* Ca6SnO8 (space group Fm-3m, no. 225), antisite Ca on the Sn sublattice (Ca_Sn): r2SCAN with HSE06 band edges (remark: further charges may be stable) E_ZPL (electron capture, initial charge -1) 2.90 eV, reorganization energy for electron capture by the q = -1 defect 0.88 eV, mean energy of the phonons coupled to electron capture by a center of charge -1 51 meV, Huang–Rhys factor (lower bound) for electron capture in the -1 charge state 17.1, classical ΔE_b for nonradiative electron capture at charge -1 1.17 eV, peak emission energy E_em for electron capture at charge -1 (if radiative) 2.02 eV
* BaCa5Te6 (space group C2/m), Ca on Ba's site, in the growth that favours it most: r2SCAN+rVV10 with HSE06 band edges (remark: Its formation energy is below zero at every Fermi level, so either the crystal takes up this defect in bulk, or a competing phase that would limit it isn't listed) formation energy with the Fermi level at midgap -0.34 eV
* anatase (titanium(IV) oxide), Nb–Y complex (Nb_Ti–Y_Ti): HSE total magnetic moment in charge state +1 1 μ_B, total magnetic moment in charge state 0 0 μ_B
* molybdenite (molybdenum(IV) sulfide) (space group P63/mmc, no. 194), Bi incorporated on the S sublattice (Bi_S): DD-RSH-CAM E_ZPL (electron capture, initial charge 0) 1.21 eV, reorganization energy for electron capture by the q = 0 defect 0.08 eV, peak emission energy E_em for electron capture at charge 0 (if radiative) 1.13 eV, spectral width of the emission at room temperature (e⁻ capture, initial q = 0) 0.15 eV
* Sr14Al8Ge3 (10-11) (space group R-3, no. 148), terminated by half a layer of Sr over Al, from the bulk band edges: HSE electron affinity (EA) 2.71 eV
* TiAs2O7 (space group C2/c), Ho on Ti's site: r2SCAN with HSE06 band edges (remark: further charges may be stable) non-4f unpaired-electron count for net charge 0 1, non-4f unpaired-electron count for net charge -1 0.00
* BiIrSe (space group P213), (110) surface, ending in half a plane of Se over Ir: r²SCAN average surface stress (f_xx + f_yy)/2 (positive in tension) 0.6 N/m
* AgAsSeO6 (space group P312), (0001) surface, ending in half a plane of Ag over 3 O: r²SCAN average surface stress (f_xx + f_yy)/2 (positive in tension) -0.4 N/m
* Zn3Ta2O8 (space group C2/c), (001) surface, ending in half a plane of Zn over 2 O: r²SCAN Δz of surface Zn (positive away from the slab center) -0.57 Å
* ordered CdGe0.5Si0.5P2 (space group I-4, no. 82), O incorporated on the P sublattice (O_P): r2SCAN with HSE06 band edges number of unpaired electrons in the +1 charge state 0.00, number of unpaired electrons in the 0 charge state 1, number of unpaired electrons in the -1 charge state 0.00
* CuGaSiSe4 (110) (space group I-4, no. 82), terminated by CuGaSe2 over SiSe2, from the bulk band edges: r²SCAN valence band maximum below the vacuum level 6.10 eV
* AuAlTe2 (space group Ibam), Te on Al's site, in the growth that favours it most: r2SCAN+rVV10 with HSE06 band edges formation energy with the Fermi level at midgap 1.94 eV